V4CoRh5Pt2 (C2/m) by r2SCAN → mean atomic volume 13.4 Å3/atom